Calculated properties

Q: What does binary-encounter-Bethe (BEB) theory on G0W0 levels//ωB97X-D3(BJ) give for gaseous WF5(NHMe) (name: pentafluoro(methylamido)tungsten) (remark: not checked against measurements)?
A: The 12 eV total electron ionisation (EI) cross-section is 0.0714 Å², the 15 eV total electron ionisation (EI) cross-section is 0.408 Å², the 20 eV total electron ionisation (EI) cross-section is 2.74 Å², the 30 eV total electron ionisation (EI) cross-section is 7.40 Å², the 50 eV total electron ionisation (EI) cross-section is 12.2 Å² and the 70 eV total electron ionisation (EI) cross-section is 14.2 Å².